Simulation summary

Calculations on Ni$_{4}$RhCu$_{3}$ (space group P2/c, monoclinic) with DFT-r2SCAN yield a main component V$_{zz}$ of the EFG tensor at Rh of 1.16 ×10²¹ V/m² and a Rh-site field-gradient asymmetry parameter of 0.64.
Calculations on C4H6Cl2CuN2O2 (space group Pc) with r2SCAN+rVV10 yield a shear modulus of elasticity of 9.0 GPa, an E of 23.5 GPa, a Poisson's coefficient ν of 0.30, a volumetric mass density of 2.30 g/cm3, a hydrostatic bulk modulus of 18.1 GPa and a universal anisotropy factor A$_{U}$ of 1.1.
Calculations on NaW$_{2}$O$_{5}$(AsO$_{4}$) (space group P2$_{1}$2$_{1}$2$_{1}$, orthorhombic) with DFT-r2SCAN yield an As–O nearest-neighbor distance of 1.66 Å, a W–O nearest-neighbor distance of 1.71 Å and a Na–O nearest-neighbor distance of 2.38 Å.
With r2SCAN shifted to the HSE06 gap, we obtain for Na4LiOsO6 (space group C2/m) a n(0) of 2.30, a high-frequency dielectric constant of 5.29, a RI at 589 nm of 1.75, an optical anisotropy Δn in the long-wavelength limit of 0.256, a birefringence at a wavelength of 589 nm of 1.267 and an energy at which direct absorption first reaches 1 per micrometre of 1.63 eV.
With r2SCAN+U, we obtain for CuCoP$_{2}$O$_{7}$ (space group P1, triclinic) a P–O nearest-neighbor distance of 1.51 Å, a Cu–O nearest-neighbor distance of 1.91 Å and a Co–O nearest-neighbor distance of 1.96 Å.
With DFT-r2SCAN, we obtain for YMgGaGe2 (space group P3m1) a shear modulus of elasticity of 45.9 GPa, an E of 113 GPa, a Poisson's coefficient ν of 0.23, a volumetric mass density of 5.02 g/cm3, a hydrostatic bulk modulus of 68.6 GPa and a universal anisotropy factor A$_{U}$ of 0.08.
With DFT-HSE06, we obtain for La(CN$_{2}$)Br (space group P2$_{1}$/m, monoclinic) a calculated direct band gap of 4.70 eV and a calculated band gap with SOC of 4.53 eV.
Calculations on TlPSe2S (space group #71) with r2SCAN+rVV10 shifted to the HSE06 gap yield a calculated absorption threshold measured from the band-gap energy of 0.06 eV, an energy at which direct absorption first reaches 10 per micrometre of 2.89 eV, an optical absorption coefficient for vertical transitions at a wavelength of 589 nm of 0.96 per μm and an ideal solar cell efficiency for a 0.5 μm thick absorber with direct absorption only of 21.0 %.
Calculations on Ag$_{2}$Zn (space group I4/mmm, tetragonal) with DFT-r2SCAN yield a main component V$_{zz}$ of the EFG tensor at Ag of 1.68 ×10²¹ V/m², an Ag-site field-gradient asymmetry parameter of 0.00, a main component V$_{zz}$ of the EFG tensor at Zn of -1.11 ×10²¹ V/m², a Zn-site field-gradient asymmetry parameter of 0.00, a Zn quadrupolar coupling constant C$_{Q}$ (absolute value) of 3.27 MHz and a highest Zn NQR frequency of 0.980 MHz.
Calculations on BiMnO$_{3}$ (space group Cc, monoclinic) with r2SCAN+U yield a calculated width of the forbidden gap in the insulating spin sub-band of 3.48 eV.
With DFT-r2SCAN, we obtain for La$_{8}$Cu$_{2}$Al (space group C2/m, monoclinic) an electronic DOS at the Fermi energy of 0.76 per eV per atom.
Calculations on Y$_{2}$AuSi$_{2}$ (space group C2/m, monoclinic) with DFT-r2SCAN yield an average Bader volume per Y atom of 16.2 Å³, an average Bader volume per Au atom of 25.1 Å³ and an average Bader volume per Si atom of 22.6 Å³.
Calculations on Zr6FeP2 (space group P-62m) with DFT-r2SCAN yield a main component V$_{zz}$ of the EFG tensor at Fe of 0.90 ×10²¹ V/m², a Fe-site field-gradient asymmetry parameter of 0.60, a main component V$_{zz}$ of the EFG tensor at P of -0.17 ×10²¹ V/m² and a P-site field-gradient asymmetry parameter of 0.28.
Calculations on Sc$_{3}$ZrAl$_{8}$ (space group R3m, rhombohedral) with DFT-r2SCAN yield a Sc-3d N(E$_{F}$) per eV per Sc atom of 0.72, a Zr-4d N(E$_{F}$) per eV per Zr atom of 0.87 and an Al-3p N(E$_{F}$) per eV per Al atom of 0.13.
Calculations on Ba$_{3}$MgRe$_{2}$O$_{9}$ (space group P-3m1, trigonal) with DFT-r2SCAN yield a Re–O nearest-neighbor distance of 1.93 Å, a Mg–O nearest-neighbor distance of 2.11 Å and a Ba–O nearest-neighbor distance of 2.83 Å.
With DFT-r2SCAN, we obtain for Ag2InGa6 (space group C2/m) a CIELAB lightness L* of 92, an a* value of -1, a b* of 0.00 and a CIELAB chroma C* of 1.